Crystal & Case & Method & Remark & Result \\
\hline
isolated neutral Li–Tc atom pair & lowest-lying state found, rV(r)/(Z_1Z_2) in atomic units & scalar-relativistic r2SCAN & not checked against measurements & screening function Φ(R = 0.1 Å) 0.474; screening function Φ(R = 0.125 Å) 0.409; screening function Φ(R = 0.15 Å) 0.355; screening function Φ(R = 0.2 Å) 0.276; screening function Φ(R = 0.25 Å) 0.224; screening function Φ(R = 0.3 Å) 0.185 \\
isolated neutral W–Tl atom pair & lowest-lying state found, rV(r)/(Z_1Z_2) in atomic units & scalar-relativistic r2SCAN & not checked against measurements; lacks spin-orbit coupling, which matters here & screening function Φ(R = 2 Å) 0.000103; screening function Φ(R = 2.2 Å) 2.67e-05; screening function Φ(R = 2.4 Å) -1.69e-05; screening function Φ(R = 2.6 Å) -4.03e-05 \\
isolated neutral Mg–Br atom pair & lowest-lying state found, rV(r)/(Z_1Z_2) in atomic units & scalar-relativistic r2SCAN & not checked against measurements & screening function Φ(R = 1.2 Å) 0.00709; screening function Φ(R = 1.3 Å) 0.00521; screening function Φ(R = 1.4 Å) 0.00365; screening function Φ(R = 1.5 Å) 0.00239; screening function Φ(R = 1.6 Å) 0.00139; screening function Φ(R = 1.8 Å) 3.68e-05 \\
isolated neutral K–Sb atom pair & lowest-lying state found, rV(r)/(Z_1Z_2) in atomic units & scalar-relativistic r2SCAN & not checked against measurements & screening function Φ(R = 1.2 Å) 0.00686; screening function Φ(R = 1.3 Å) 0.00510; screening function Φ(R = 1.4 Å) 0.00376; screening function Φ(R = 1.5 Å) 0.00277; screening function Φ(R = 1.6 Å) 0.00204; screening function Φ(R = 1.8 Å) 0.00112 \\